Calculated properties

1. (Sr, Ta)-codoped t-Hf0.5Zr0.5O2 (P42/nmc) with dopants on 6.25% and 12.5% of cation sites, respectively, stress-free, one quasi-random Hf13Zr13Ta4Sr2O64 cell: r²SCAN+rVV10 (remark: the tetragonal cell is distorted, and is tetragonal only on average) mean Bader charge of Ta 3.03 e, mean Bader charge of Hf 2.73 e, mean Bader charge of Zr 2.70 e, mean Bader charge of Sr 1.59 e, mean Bader charge of O -1.34 e